First-principles data

[HSE06 on r²SCAN geometries] amorphous In-Ga oxide (In:Ga = 1:5), O atom (neighbours Ga at 1.83 Å (which has 4 O), Ga at 1.97 Å (5 O), In at 2.11 Å (4 O); 5.81 Å from the defect) at an O vacancy holding one H (charge 0; as H on metal; the missing O was bonded to 3 Ga; nearest metals Ga at 1.8 Å, Ga at 1.8 Å, Ga at 2.4 Å, Ga at 3.4 Å and Ga at 3.5 Å) (remark: not checked against measurements; a learned potential made the glass; this form is never the stable one in HSE06): isotropic hyperfine interaction constant of the ¹⁷O nucleus = -51.6 MHz, principal ¹⁷O hyperfine coupling constant of smallest magnitude = -38.1 MHz, principal ¹⁷O HFCC (middle in magnitude) = -38.6 MHz, principal ¹⁷O hyperfine coupling constant of largest magnitude = -78.0 MHz
[LC-ωPBE-D3(BJ)/SMD//B3LYP-D4] reaction in water in which HO2⁻ retains its O–O bond while cleaving the Si–O bond of a Si(OSiH3)3-OH cluster used to model SiO2, 3 further explicit waters, etchant at 1 mol/L, associative path (remark: this method missed its lab check; the change with temperature is unreliable): log10 of the per-bond transition state theory rate in s⁻¹ at 80 °C in 1 M etchant = 1.3
[r2SCAN] N_O in low-density a-InGaZnO4 (5.53 g/cm³), at an O site originally bonded to Zn at 1.82 Å, Ga at 1.90 Å, In at 2.21 Å, In at 2.49 Å, Fermi level at the conduction band minimum, against ½N2 and ½O2 (remark: a learned potential made the glass; not checked against measurements, and a related check on crystals missed; one site in one model; the holes would rather be in the valence band): defect formation energy, q = +1 = 6.18 eV
[PBE0-D3(BJ)//ωB97X-D3(BJ)] electron-induced ion-pair dissociation of gaseous Ir(CO)3(NO) into CO⁺ and Ir(CO)2(NO)⁻ (remark: not checked against measurements): E_th (thermochemical, 0 K) = 13.20 eV
[PBE0-D3(BJ)//ωB97X-D3(BJ)] gas-phase reaction Hf(CH3O)(MeCp)2(CH3) + Si(NH2)4 → Hf(CH3O)(MeCp)2(NH2) + Si(CH3)(NH2)3, second reactant: a molecular model of an amino group; surface modeled: silicon nitride (remark: not checked against measurements; another of the model's groups binds in the highest saddle, which may lie too low; part of the path wasn't followed, so the barrier may be higher): activation enthalpy at 298 K relative to the separated reactants on the singlet surface = 100.5 kJ/mol
[ωB97M-V/SMD//B3LYP-D4] aqueous-phase scission of the silicon–oxygen bond in Si(OSiH3)F2-OSiH3 (a molecular model for SiO2) by H2SO4, 3 further explicit waters, etchant at 1 mol/L, its parts already together, associative path (remark: this method missed its lab check): electronic energy ΔE of the product complex referenced to the free reactants = -12.9 kJ/mol
[r²SCAN+rVV10] HCOOH adsorbed on W(110), with half a layer of O in threefold hollows (2×1), coverage 0.88 per nm², intact (remark: at best metastable, as a reacted form is lower in r2SCAN+rVV10): net QTAIM charge of the adsorbate = -0.92 e, work function change upon adsorption = -0.30 eV
[RPBE on rescaled r²SCAN geometries] an extra O atom in amorphous W36Si14N50, mean over cells, without zero-point energy (remark: not checked against measurements; for H in metallic glasses such barriers are mostly above the measured ones; a learned potential made the glass): permeability activation energy E_Φ per atom referenced to ³O2(g) = -0.07 eV, energy barrier to diffusion E_diff = 3.37 eV
[ωB97M-V//ωB97X-D3(BJ)] gaseous MoCp2Me, name: bis(cyclopentadienyl)(methyl)molybdenum: Mo 4d character of the vertically ionized orbital = 78 %, C 2p character of the vertically ionized orbital = 16 %, √⟨r²⟩ of the orbital emptied upon vertical ionization = 1.6 angstrom
[DD-RSH-CAM] 2H-WSe2 (space group P63/mmc), interstitial Pt (remark: a lower state may be missing; a further charge may be stable; this method missed its lab check): only stable charge state = 0.00 e
[harmonic transition-state theory on optB88-vdW//rev-vdW-DF2] bond scission of adsorbed NH3 that gives NH2* and H* on molybdenum (110) (remark: the same calculation in rev-vdW-DF2 missed its lab check on barriers): lg(k_fwd/s⁻¹) at 200 °C = 5.2, lg(k_fwd/s⁻¹) at 300 °C = 6.4, lg(k_fwd/s⁻¹) at 400 °C = 7.3, log10 of the site-normalized backward rate constant in s⁻¹ at unit coverages, 300 °C = -0.9, log10 of the reactive uptake coefficient per gas-surface collision at T = 300 °C = -0.2
[r²SCAN+rVV10] porous organosilicate glass (SiCOH) with a CH3:Si ratio of 2:3 (Si27C18O45H54 model), reaction Si-O + HCl → Si-Cl + H-O of one molecule with one Si-O bond, at one 1.62 Å bond picked as typical, with the attacked Si bonded to 3 O and 1 C, and the leaving O to 2 Si at an angle of 141° to the bond, before the molecule comes (remark: the glass is a bond-switching model): Bader charge on the attacked Si atom = 3.15 e, Bader charge on the leaving O atom = -1.64 e
[ωB97X-D3(BJ)] gas-phase insertion reaction of SiH2 with Al(CH3)3 giving Al(SiH2CH3)(CH3)2: Al Hirshfeld charge (product) = 0.49 e, Si Hirshfeld charge (product) = 0.14 e
[PBE0-D3(BJ)//ωB97X-D3(BJ)] gas-phase dissociative electron attachment e⁻ + Cu(acac)(SMe2) → Cu(acac)⁻ + Me2S, acac: acetylacetonato (remark: not checked against measurements): E_th (thermochemical, 0 K) = 0.95 eV
[PBEsol ΔSCF on r²SCAN+rVV10 geometries] bare Rh(111) surface, O atom (bonded to C and Si, and to Rh of the surface) of intact adsorbed SiMe3(OMe), coverage 1.01 per nm² (remark: not checked against measurements): core-level O 1s binding-energy shift (relative to O bonded to C and Si in gaseous SiMe3(OMe), after adding the adsorbate-free surface's work function) = -0.17 eV
[r2SCAN] Heusler Cu2ZrAl: lattice constant a = 6.2039 angstrom; vs measured: a = 6.215 Å (Cu2MnAl type)
[RPBE on rescaled rev-vdW-DF2 geometries] Co/Si-terminated CoSi(100) with one Si atom 4.4 Å below the surface replaced by Cl (remark: the same calculation in rev-vdW-DF2 missed its lab check on pure metals; the clean slab may be magnetic; run without spin, though it may be magnetic): substitutional formation energy E_f (μ_Cl from gaseous HCl minus 1/2 H2, μ_Si from bulk solid Si) = 5.46 eV
[transition-state theory on HSE06-D3(BJ)//r²SCAN+rVV10] amorphous SiO2 with 4.1 OH/nm², reaction O-H* + Ru(tmm)(CO)3 → O-Ru(CO)3(tmm·H)* (Ru(tmm)(CO)3 = tricarbonyl(trimethylenemethane)ruthenium) at a full inhibitor layer of 1,2,4-triazole (bound by triazole + OH* → C2H2N3* + H2O; 3.4 per nm²), less one molecule per cell,, 1.45 nm² cell, gas at 10 Pa (remark: not checked against measurements; one patch of a glass that a learned potential made; the product can fall back, so it assumes a further step that takes 1 s; the slab has a lower form; with estimated vibrations): log₁₀ of the net reaction rate per surface site (s⁻¹) at 150 °C, side reactions ignored = -12.8, log₁₀ of the net reaction rate per surface site (s⁻¹) at 250 °C, side reactions ignored = -12.9, log₁₀ of the net reaction rate per surface site (s⁻¹) at 350 °C, side reactions ignored = -13.2
[rev-vdW-DF2//r²SCAN+rVV10] H-covered Si(001)-2×1, strained by +3.0% in its plane, reaction Si3H8(g) + H* → SiH3* + Si2H6(g) (exchange with a surface group; the molecule's Si atom gives one of its own H atoms to the leaving group, and takes the surface's) at a surface Si atom, 2.51 nm² cell (remark: not checked against measurements): activation energy with respect to the adsorbed reactant = 1.76 eV, E_TS − E(separated reactants) = 1.29 eV, reverse barrier from the adsorbed products = 1.80 eV, effective energy barrier including the desorption step (largest climb from any state to any later state) = 1.76 eV
[r²SCAN+rVV10] amorphous Ta2O5 with 4.7 OH/nm², reaction MoCl5 → MoCl4* + Cl* at a full inhibitor layer of acetylacetone (enol) (bound by Hacac + OH* → C5H7O2* + H2O; 3.1 per nm²), less one molecule per cell,, 1.27 nm² cell (remark: not checked against measurements; from a constrained structure, not a true saddle; one patch of a glass that a learned potential made; the reference layer relaxed to a lower form; the slab has a lower form): energy of the transition state with respect to the separated reactants = -0.93 eV, energy barrier with respect to the adsorbed state = 0.50 eV
[r²SCAN with spin–orbit coupling + Boltzmann transport with a constant mean free path] HfNiGa (space group P-62m), r2SCAN structure (remark: not checked against measurements): transverse Lorentz-force magnetoresistance Δρ/ρ (mean over three axes, B × MFP = 100 T nm) = 1.5 %, transverse Lorentz-force magnetoresistance Δρ/ρ (mean over three axes, B × MFP = 1000 T nm) = 53 %, longitudinal orbital MR (three-axis average, field × mean free path = 100 T nm) = 0.64 %, longitudinal orbital MR (three-axis average, field × mean free path = 1000 T nm) = 21 %
[DLPNO-CCSD(T)/CBS//B3LYP-D4 plus ωB97M-V/SMD solvation with no outer waters] formation of [PbF2(H2O)] from [PbF(H2O)3]⁺ and F⁻ in aqueous solution with release of 2 H2O (remark: the same calculation in ωB97M-V/SMD missed its lab check; the method's mean absolute error on like measurements is 9.5 log units): log K for binding at 25 °C = 16.0
[r²SCAN+rVV10] clean Ge0.875Sn0.125(001)-2×1, strained to the lattice of Ge (−1.9%), reaction SiH2Cl2(g) → SiHCl2* + H* (dissociative adsorption) at the two atoms of one dimer (bare Ge and bare Ge), 2.56 nm² cell (remark: one random arrangement of the alloy): TS distance between the Si and Ge atoms that become bonded = 2.66 angstrom, TS distance between the H and Ge atoms that become bonded = 1.72 angstrom, TS bond length of the Si–H bond that is cleaved = 1.69 angstrom, lower bound on ν‡ (imaginary mode, absolute value) = 101 1/cm
[ωB97M-V//ωB97X-D3(BJ)] dissociative electron attachment to gas-phase HfBr4 yielding HfBr3⁻ + Br (remark: not checked against measurements): E_th (thermochemical, 0 K) = 3.05 eV
[a mean-field microkinetic model on RPBE//rev-vdW-DF2 (worse than guessing on published processes)] three-step thermal ALD of Mo3Si with MoO2Cl2, SiCl4 and H2 pulses, in that order, on Si-terminated Mo3Si(110), doses: 10 Pa for 2 s then 100 Pa for 10 s then 100 Pa for 10 s, with 5 s purges (remark: this model missed its lab check; saturation is unsure, as dense layers rebuild the surface; no growth of Mo3Si, with solid SiO2 favoured; that may be false, as this functional puts deposition too far uphill): net areal density of Mo atoms added per cycle at 100 °C = 0.00 atoms/nm², net areal density of Si atoms added per cycle at 100 °C = 0.00 atoms/nm², net areal density of Mo atoms added per cycle at 200 °C = 0.00 atoms/nm², net areal density of Si atoms added per cycle at 200 °C = 0.00 atoms/nm²
[HSE06] 4H-SiC (space group P63mc), B migration by the vacancy mechanism, path: the lowest for long-range travel within one plane, on Si's site, paired with a vacancy of Si, charge -2 (remark: a rival form or path lies close; the pair may not be bound; the supercell may bias an open shell's anisotropy; not checked against measurements): strain derivative of the migration barrier for biaxial strain in the (001) plane (tensile positive) = 63 meV/%, (∂E_m/∂ε)_min over orientations, uniaxial stress along [100], tension positive = -30 meV/%, upper limit over orientations of the slope of hopping barrier versus tensile strain, uniaxial loading along [100] = 135 meV/%
[scalar-relativistic Hartree-Fock] isolated Sb⁰–Re⁰ atom pair, lowest electronic state found, relative to the separate atoms (remark: not checked against measurements; lacks spin-orbit coupling, which matters here): potential energy of interaction with the atoms 1.1 Å apart = 200.2 eV, potential energy of interaction with the atoms 1.2 Å apart = 133.3 eV, potential energy of interaction with the atoms 1.3 Å apart = 90.01 eV, potential energy of interaction with the atoms 1.4 Å apart = 61.76 eV, potential energy of interaction with the atoms 1.5 Å apart = 41.71 eV, potential energy of interaction with the atoms 1.6 Å apart = 28.24 eV
[r²SCAN + a Boltzmann size-effect model] intermetallic CuAuSn (space group No. 139), (101) top surface, current along [010], single crystal with fully diffuse surfaces (remark: not checked against measurements; its bulk resistivity comes from a calculation that missed its lab check): resistivity of a 5 nm wide square wire at 295 K = 28.5 μΩ-cm, resistivity of a 10 nm wide square wire at 295 K = 18.5 μΩ-cm, resistivity of a 20 nm wide square wire at 295 K = 13.6 μΩ-cm
[r2SCAN] a-GaZnO (Ga:Zn = 5:1), Ga atom (bonded to 4 O; 3.33 Å from the defect) at interstitial H (charge -1; as H on metal; nearest metals Ga at 1.6 Å, Ga at 2.1 Å, Ga at 3.0 Å, Ga at 3.1 Å and Zn at 3.3 Å) (remark: not checked against measurements; a learned potential made the glass; usually not the lowest form at this charge; includes a lasting rearrangement of the glass; without the cell's charged background, about 0.2 eV higher per unit of positive charge; with the core hole its sign may differ): initial-state Ga 1s binding energy relative to the average for gallium in the defect-free film = 0.11 eV, ΔE_B(Ga 1s, initial state) with respect to the same site in the defect-free cell = 0.01 eV
[r²SCAN+rVV10//rev-vdW-DF2] Al(CH3)2Cl + CuI → Al(CH3)2ClI + Cu reaction with all species adsorbed on Al-terminated θ-CuAl2(001) (remark: the same calculation in rev-vdW-DF2 missed its lab check; only an estimate, as no saddle converged): E_TS − E_IS, with the reactants adsorbed separately as the initial state = 0.69 eV
[r²SCAN+rVV10] initially bare amorphous HfO2 surface at an adsorbed HBr coverage of 0.8 nm⁻², 1.20 nm² cell (remark: one patch of a glass that a learned potential made): mean Bader charge per added bromine atom bonded to 1 Hf = -0.65 e, r(Br-Hf), average bond length for added Br atoms bonded to 1 Hf = 2.552 angstrom
[PBEsol on HSE06 geometries] β-Si3N4, point defect Fe_Si, charge +1, spin 5/2, about Cs symmetry, nucleus: Si with 4 N at 1.72 to 1.76 Å, 3.17 Å from the atom with the most spin (remark: a state with opposed spins is lower; not HSE06's ground state; not a gapped ground state in this method; the isotropic part lacks core polarization): ²⁹Si a_iso = 2.53 MHz, silicon-29 dipolar hyperfine coupling constant (A∥ − A_iso)/2 = -0.34 MHz